Simulation summary

orthorhombic UMn₂ [Cmcm] was studied in r²SCAN, where its formation energy equals 0.3 eV/atom.

Within PBEsol, tetragonal Fe₁₄CoPt [I4/mmm] is found to have a density of 9.438 g/cm³, a mean distance to the nearest neighbour of 2.430 Å, a lattice constant a of 5.667 Å, a lattice constant c of 11.35 Å and a mean distance from the Pt site to its 8 nearest neighbours of 2.519 Å.

tetragonal Ba₂TaO₄ [I4/mmm] was studied in PBEsol (remark: without LO-TO splitting), where its highest zone-center phonon equals 551 cm-1.

Within HISS, orthorhombic Nb₄Mo₂Si₃Ge [Imma] is found to have a calculated band gap of 0.0 eV.

Within PET-OMat-S (machine-learned potential), tetragonal Ru₃Ni₂Cu [P4mm] is found to have an elastic constant C44 of 148.8 GPa, a Poisson's ratio (Hill average) of 0.292, a longitudinal speed of sound in a polycrystal of 5.809 km/s, a transverse speed of sound in a polycrystal of 3.150 km/s and an elastic Debye temperature of 449.6 K.

Within r²SCAN, tetragonal HfRh₄Ag₂Si [P4/mmm] (fixed HfRh₄Zn₂Si cell) is found to have a bulk modulus of 286 GPa.

Within r²SCAN, rhombohedral Ag₃VS₃Te [R3m] is found to have a volume of 28 Å³/atom.

Within PET-OMAD-S (machine-learned potential), Cd2Al2SiGeO8F2 [C2] (-2.4% uniaxial strain along [010]) is found to have a volume of 11 Å³/atom.

tetragonal WGeO₄ [P4/mmm] (under an applied pressure of 3 GPa) was studied in LDA, where its density of states within about 0.2 eV of the Fermi level equals 0.524 states/eV per atom.

Within LDA, trigonal ZrP₂O₆F₂ [P3̄m1] (remark: doubtful: it includes the strain energy of another functional's geometry) is found to have a formation energy of -3.0 eV/atom.

Within r²SCAN, tetragonal K₂VCl₅Br [I4mm] (fixed Tl₂VCl₅Br cell) is found to have a magnetic moment of 0.1 μB/atom.

Within r²SCAN, rhombohedral Al₂CS [R3̄m] is found to have a formation energy of -0.5 eV/atom.